* amorphous InGaZnO4, In atom (bonded to 6 O at 2.04 to 2.64 Å), defect-free, quenched sample 6: r2SCAN with semicore states (remark: such values missed their lab check, which had only other elements; a learned potential made the glass) C_Q(¹¹⁵In) 156 MHz